MnGaSi (space group Pnma)
functional: DFT-r2SCAN
ρ: 7.01 g/cm3
decomposition energy ΔEd (compound minus competing phases): 178 meV per atom
cohesive energy per atom: 3.62 eV per atom

As3ReSc (space group No. 11), spin-unpolarized
functional: r²SCAN+rVV10
ρ: 8.44 g/cm3
cohesive energy per atom: 4.82 eV per atom
N(EF): 0.361 per eV per atom

N11Ti6V6 (space group No. 12)
functional: DFT-r2SCAN
ρ: 5.71 g/cm3
decomposition energy ΔEd (compound minus competing phases): 53 meV per atom
cohesive energy per atom: 6.31 eV per atom
N(EF): 0.41 per eV per atom

BaMg2Te3 (space group No. 115)
functional: DFT-r2SCAN
ρ: 4.50 g/cm3
decomposition energy ΔEd (compound minus competing phases): 71 meV per atom
cohesive energy per atom: 3.39 eV per atom

Mo3V5Zr4 (space group No. 187)
functional: DFT-PBEsol
ρ: 7.53 g/cm3
decomposition energy ΔEd (compound minus competing phases): 33 meV per atom
N(EF): 1.24 per eV per atom

H6LaRh (space group No. 166), spin-unpolarized
functional: DFT-r2SCAN
ρ: 5.37 g/cm3
cohesive energy per atom: 3.38 eV per atom

Cu2InLaO5 (space group No. 33)
functional: DFT-r2SCAN
ρ: 6.32 g/cm3
decomposition energy ΔEd (compound minus competing phases): 65 meV per atom
cohesive energy per atom: 4.98 eV per atom

HoSnTi3 (space group No. 139)
functional: DFT-r2SCAN
ρ: 6.68 g/cm3
decomposition energy ΔEd (compound minus competing phases): 29 meV per atom
N(EF): 0.72 per eV per atom

Mn2V (space group No. 139)
functional: DFT-r2SCAN
ρ: 6.37 g/cm3
cohesive energy per atom: 3.87 eV per atom
N(EF): 0.475 per eV per atom

Hf3N5Sc (space group No. 8), spin-unpolarized
functional: DFT-r2SCAN
ρ: 9.32 g/cm3
cohesive energy per atom: 7.13 eV per atom

S5SnVY (space group No. 11)
functional: r²SCAN+rVV10
ρ: 4.17 g/cm3
decomposition energy ΔEd (compound minus competing phases): 48 meV per atom
cohesive energy per atom: 4.81 eV per atom
N(EF): 0.08 per eV per atom

SrLaMnFeO6 (space group R3)
functional: r²SCAN+U
ρ: 6.21 g/cm3
decomposition energy ΔEd (compound minus competing phases): -18 meV per atom

NiPd2Zn (space group No. 123)
functional: DFT-r2SCAN
ρ: 10.43 g/cm3
decomposition energy ΔEd (compound minus competing phases): 83 meV per atom
cohesive energy per atom: 3.86 eV per atom
N(EF): 0.51 per eV per atom

InMoN2 (space group No. 194)
functional: DFT-r2SCAN
ρ: 7.70 g/cm3
decomposition energy ΔEd (compound minus competing phases): 117 meV per atom
cohesive energy per atom: 4.65 eV per atom
N(EF): 0.54 per eV per atom

Cu4MgO8Rh3 (space group No. 166)
functional: DFT-r2SCAN
ρ: 6.44 g/cm3
decomposition energy ΔEd (compound minus competing phases): -1 meV per atom
cohesive energy per atom: 4.59 eV per atom
N(EF): 0.35 per eV per atom

Co2Cu3 (space group No. 166)
functional: DFT-r2SCAN
ρ: 9.19 g/cm3
decomposition energy ΔEd (compound minus competing phases): 58 meV per atom
cohesive energy per atom: 4.17 eV per atom
N(EF): 0.43 per eV per atom

NaGa3Si2N6 (space group P31m)
functional: DFT-r2SCAN
ρ: 4.70 g/cm3
cohesive energy per atom: 4.91 eV per atom

zinc-blende manganese mononitride (space group No. 216)
functional: DFT-PBEsol
ρ: 6.17 g/cm3
N(EF): 0.31 per eV per atom

GeTe6Y2Zr (space group No. 166)
functional: r²SCAN+rVV10
ρ: 5.75 g/cm3
decomposition energy ΔEd (compound minus competing phases): 99 meV per atom
cohesive energy per atom: 4.46 eV per atom

CuGe3MgN5 (space group No. 17)
functional: DFT-r2SCAN
ρ: 5.08 g/cm3
decomposition energy ΔEd (compound minus competing phases): 191 meV per atom
cohesive energy per atom: 4.30 eV per atom

Ag4O5Ru (space group No. 166)
functional: DFT-r2SCAN
ρ: 8.05 g/cm3
decomposition energy ΔEd (compound minus competing phases): 203 meV per atom
cohesive energy per atom: 3.47 eV per atom
N(EF): 0.52 per eV per atom

Nb2O5Sn2 (space group No. 12)
functional: r²SCAN+rVV10
ρ: 5.56 g/cm3
decomposition energy ΔEd (compound minus competing phases): 98 meV per atom
cohesive energy per atom: 6.04 eV per atom
N(EF): 0.17 per eV per atom

Al2N4Sn3 (space group No. 160)
functional: r²SCAN+rVV10
ρ: 5.96 g/cm3
decomposition energy ΔEd (compound minus competing phases): 88 meV per atom
cohesive energy per atom: 4.79 eV per atom
N(EF): 0.11 per eV per atom

HfTcSb (space group F-43m)
functional: DFT-r2SCAN
ρ: 10.38 g/cm3
decomposition energy ΔEd (compound minus competing phases): 297 meV per atom
cohesive energy per atom: 5.23 eV per atom
N(EF): 1.43 per eV per atom